| Formula | Case | Functional | Remark | Result |
|---|---|---|---|---|
| pair of neutral P atoms in vacuum | lowest electronic state found, unrestricted calculation | scalar-relativistic r2SCAN | - | net unpaired electron count at an internuclear distance of 0.9 Å 0.00; net unpaired electron count at an internuclear distance of 1 Å 0.00; net unpaired electron count at an internuclear distance of 1.1 Å 0.00; net unpaired electron count at an internuclear distance of 1.2 Å 0.00; net unpaired electron count at an internuclear distance of 1.3 Å 0.00; net unpaired electron count at an internuclear distance of 1.4 Å 0.00 |
| an isolated pair of neutral Be and Ca atoms | lowest electronic state found, spin-unrestricted | scalar-relativistic r2SCAN | - | net unpaired electron count at an internuclear distance of 2.4 Å 2; net unpaired electron count at an internuclear distance of 2.6 Å 2 |
| single gas-phase pair of neutral Ti and Cs atoms | lowest electronic state found, unrestricted calculation | scalar-relativistic r2SCAN | - | net unpaired electron count at an internuclear distance of 0.3 Å 1; net unpaired electron count at an internuclear distance of 0.35 Å 3; net unpaired electron count at an internuclear distance of 0.45 Å 3; net unpaired electron count at an internuclear distance of 0.5 Å 3; net unpaired electron count at an internuclear distance of 0.6 Å 3; net unpaired electron count at an internuclear distance of 0.7 Å 1 |
| single gas-phase pair of neutral Zn and Pt atoms | lowest electronic state found, unrestricted calculation | scalar-relativistic r2SCAN | - | net unpaired electron count at an internuclear distance of 0.35 Å 2; net unpaired electron count at an internuclear distance of 0.4 Å 2; net unpaired electron count at an internuclear distance of 0.45 Å 2; net unpaired electron count at an internuclear distance of 0.5 Å 0.00; net unpaired electron count at an internuclear distance of 0.6 Å 0.00; net unpaired electron count at an internuclear distance of 0.7 Å 0.00 |
| an isolated pair of neutral O and Zr atoms | lowest electronic state found, spin-unrestricted | scalar-relativistic Hartree-Fock | unlike r2SCAN's | net unpaired electron count at an internuclear distance of 0.7 Å 2; net unpaired electron count at an internuclear distance of 0.8 Å 2 |
| an isolated pair of neutral Xe and Cs atoms | lowest electronic state found, spin-unrestricted | scalar-relativistic MP2 | unlike r2SCAN's | net unpaired electron count at an internuclear distance of 1.6 Å 1 |
| single gas-phase pair of neutral Ge and Zr atoms | lowest electronic state found, unrestricted calculation | scalar-relativistic r2SCAN | - | net unpaired electron count at an internuclear distance of 0.7 Å 2; net unpaired electron count at an internuclear distance of 0.8 Å 2; net unpaired electron count at an internuclear distance of 0.9 Å 2; net unpaired electron count at an internuclear distance of 1 Å 2; net unpaired electron count at an internuclear distance of 1.1 Å 2; net unpaired electron count at an internuclear distance of 1.2 Å 2 |
| an isolated pair of neutral Ge and Mo atoms | lowest electronic state found, spin-unrestricted | scalar-relativistic r2SCAN | - | net unpaired electron count at an internuclear distance of 0.3 Å 2; net unpaired electron count at an internuclear distance of 0.35 Å 2; net unpaired electron count at an internuclear distance of 0.4 Å 2; net unpaired electron count at an internuclear distance of 0.45 Å 2; net unpaired electron count at an internuclear distance of 0.5 Å 0.00; net unpaired electron count at an internuclear distance of 0.6 Å 0.00 |
| an isolated pair of neutral Tc and Sn atoms | lowest electronic state found, spin-unrestricted | scalar-relativistic r2SCAN | spin-contaminated, so the true ground state's may differ | net unpaired electron count at an internuclear distance of 0.45 Å 1; net unpaired electron count at an internuclear distance of 2.2 Å 3; net unpaired electron count at an internuclear distance of 2.4 Å 3 |
| single gas-phase pair of neutral Fe and Au atoms | lowest electronic state found, unrestricted calculation | scalar-relativistic r2SCAN | - | net unpaired electron count at an internuclear distance of 0.8 Å 3; net unpaired electron count at an internuclear distance of 0.9 Å 3; net unpaired electron count at an internuclear distance of 1 Å 3; net unpaired electron count at an internuclear distance of 1.1 Å 3; net unpaired electron count at an internuclear distance of 1.2 Å 3; net unpaired electron count at an internuclear distance of 1.3 Å 3 |
| an isolated pair of neutral Kr and Cd atoms | lowest electronic state found, spin-unrestricted | scalar-relativistic LDA | unlike r2SCAN's | net unpaired electron count at an internuclear distance of 0.45 Å 2; net unpaired electron count at an internuclear distance of 0.6 Å 0.00; net unpaired electron count at an internuclear distance of 0.7 Å 0.00 |
| single gas-phase pair of neutral Ag and Lu atoms | lowest electronic state found, unrestricted calculation | scalar-relativistic CCSD(T) | unlike r2SCAN's | net unpaired electron count at an internuclear distance of 1.6 Å 0.00 |
| single gas-phase pair of neutral Co and Sb atoms | lowest electronic state found, unrestricted calculation | scalar-relativistic ωB97M-V | unlike r2SCAN's | net unpaired electron count at an internuclear distance of 1.4 Å 4; net unpaired electron count at an internuclear distance of 1.5 Å 4; net unpaired electron count at an internuclear distance of 2.2 Å 2 |
| single gas-phase pair of neutral Ge and W atoms | lowest electronic state found, unrestricted calculation | scalar-relativistic r2SCAN | - | net unpaired electron count at an internuclear distance of 1.5 Å 4; net unpaired electron count at an internuclear distance of 1.6 Å 4; net unpaired electron count at an internuclear distance of 1.8 Å 4; net unpaired electron count at an internuclear distance of 2 Å 4; net unpaired electron count at an internuclear distance of 2.2 Å 4 |
| single gas-phase pair of neutral S and Co atoms | lowest electronic state found, unrestricted calculation | scalar-relativistic LDA | unlike r2SCAN's | net unpaired electron count at an internuclear distance of 1.2 Å 1; net unpaired electron count at an internuclear distance of 1.3 Å 1; net unpaired electron count at an internuclear distance of 1.4 Å 1 |
| single gas-phase pair of neutral H and Ir atoms | lowest electronic state found, unrestricted calculation | scalar-relativistic MP2 | unlike r2SCAN's | net unpaired electron count at an internuclear distance of 0.6 Å 2; net unpaired electron count at an internuclear distance of 0.7 Å 2; net unpaired electron count at an internuclear distance of 0.8 Å 2 |
| single gas-phase pair of neutral N and Xe atoms | lowest electronic state found, unrestricted calculation | scalar-relativistic r2SCAN | - | net unpaired electron count at an internuclear distance of 1.8 Å 1; net unpaired electron count at an internuclear distance of 2 Å 1; net unpaired electron count at an internuclear distance of 2.2 Å 3; net unpaired electron count at an internuclear distance of 2.4 Å 3; net unpaired electron count at an internuclear distance of 2.6 Å 3; net unpaired electron count at an internuclear distance of 2.8 Å 3 |
| an isolated pair of neutral Cr and Zn atoms | lowest electronic state found, spin-unrestricted | scalar-relativistic MP2 | less sure, as one determinant describes the pair poorly; unlike r2SCAN's | net unpaired electron count at an internuclear distance of 1.2 Å 0.00 |
| single gas-phase pair of neutral I and Re atoms | lowest electronic state found, unrestricted calculation | scalar-relativistic r2SCAN | - | net unpaired electron count at an internuclear distance of 0.4 Å 0.00; net unpaired electron count at an internuclear distance of 0.5 Å 2; net unpaired electron count at an internuclear distance of 0.7 Å 2; net unpaired electron count at an internuclear distance of 0.8 Å 2; net unpaired electron count at an internuclear distance of 0.9 Å 2; net unpaired electron count at an internuclear distance of 1 Å 2 |
| an isolated pair of neutral Br and Ag atoms | lowest electronic state found, spin-unrestricted | scalar-relativistic PBE0 | unlike r2SCAN's | net unpaired electron count at an internuclear distance of 0.4 Å 2 |
| single gas-phase pair of neutral Fe and Ni atoms | lowest electronic state found, unrestricted calculation | scalar-relativistic LDA | unlike r2SCAN's | net unpaired electron count at an internuclear distance of 0.6 Å 2; net unpaired electron count at an internuclear distance of 1.3 Å 2 |
| single gas-phase pair of neutral Ar and La atoms | lowest electronic state found, unrestricted calculation | scalar-relativistic r2SCAN | - | net unpaired electron count at an internuclear distance of 3.25 Å 3; net unpaired electron count at an internuclear distance of 3.5 Å 3 |
| single gas-phase pair of neutral Ne and Ca atoms | lowest electronic state found, unrestricted calculation | scalar-relativistic MP2 | unlike r2SCAN's | net unpaired electron count at an internuclear distance of 0.8 Å 0.00 |
| an isolated pair of neutral Cl and Xe atoms | lowest electronic state found, spin-unrestricted | scalar-relativistic Hartree-Fock | unlike r2SCAN's | net unpaired electron count at an internuclear distance of 0.25 Å 5; net unpaired electron count at an internuclear distance of 0.4 Å 3; net unpaired electron count at an internuclear distance of 0.45 Å 3 |
| an isolated pair of neutral F and Te atoms | lowest electronic state found, spin-unrestricted | scalar-relativistic r2SCAN | - | net unpaired electron count at an internuclear distance of 1.1 Å 1; net unpaired electron count at an internuclear distance of 1.2 Å 1; net unpaired electron count at an internuclear distance of 1.3 Å 1; net unpaired electron count at an internuclear distance of 1.4 Å 1; net unpaired electron count at an internuclear distance of 1.5 Å 1; net unpaired electron count at an internuclear distance of 1.6 Å 1 |
| single gas-phase pair of neutral N and Co atoms | lowest electronic state found, unrestricted calculation | scalar-relativistic MP2 | unlike r2SCAN's | net unpaired electron count at an internuclear distance of 0.9 Å 0.00; net unpaired electron count at an internuclear distance of 1 Å 0.00; net unpaired electron count at an internuclear distance of 1.1 Å 0.00; net unpaired electron count at an internuclear distance of 1.2 Å 0.00; net unpaired electron count at an internuclear distance of 1.3 Å 0.00; net unpaired electron count at an internuclear distance of 1.4 Å 0.00 |
| single gas-phase pair of neutral Tc and Os atoms | lowest electronic state found, unrestricted calculation | scalar-relativistic MP2 | less sure, as one determinant describes the pair poorly; unlike r2SCAN's | net unpaired electron count at an internuclear distance of 1.8 Å 1 |
| an isolated pair of neutral V and Ba atoms | lowest electronic state found, spin-unrestricted | scalar-relativistic r2SCAN | - | net unpaired electron count at an internuclear distance of 0.3 Å 1; net unpaired electron count at an internuclear distance of 0.35 Å 1; net unpaired electron count at an internuclear distance of 0.4 Å 5; net unpaired electron count at an internuclear distance of 0.45 Å 1; net unpaired electron count at an internuclear distance of 0.5 Å 1; net unpaired electron count at an internuclear distance of 0.6 Å 1 |
| single gas-phase pair of neutral Ni and Lu atoms | lowest electronic state found, unrestricted calculation | scalar-relativistic r2SCAN | - | net unpaired electron count at an internuclear distance of 1.3 Å 1; net unpaired electron count at an internuclear distance of 1.4 Å 1; net unpaired electron count at an internuclear distance of 1.5 Å 1; net unpaired electron count at an internuclear distance of 1.6 Å 1; net unpaired electron count at an internuclear distance of 1.8 Å 1; net unpaired electron count at an internuclear distance of 2 Å 1 |
| single gas-phase pair of neutral B and Cu atoms | lowest electronic state found, unrestricted calculation | scalar-relativistic PBE0 | unlike r2SCAN's | net unpaired electron count at an internuclear distance of 1.4 Å 0.00 |
| an isolated pair of neutral O and Kr atoms | lowest electronic state found, spin-unrestricted | scalar-relativistic r2SCAN | - | net unpaired electron count at an internuclear distance of 0.6 Å 0.00; net unpaired electron count at an internuclear distance of 0.7 Å 0.00; net unpaired electron count at an internuclear distance of 0.8 Å 0.00; net unpaired electron count at an internuclear distance of 0.9 Å 0.00; net unpaired electron count at an internuclear distance of 1 Å 0.00; net unpaired electron count at an internuclear distance of 1.1 Å 0.00 |
| single gas-phase pair of neutral Ge and Se atoms | lowest electronic state found, unrestricted calculation | scalar-relativistic r2SCAN | - | net unpaired electron count at an internuclear distance of 0.25 Å 0.00; net unpaired electron count at an internuclear distance of 0.3 Å 2; net unpaired electron count at an internuclear distance of 0.35 Å 2; net unpaired electron count at an internuclear distance of 0.4 Å 2; net unpaired electron count at an internuclear distance of 0.45 Å 2; net unpaired electron count at an internuclear distance of 0.5 Å 2 |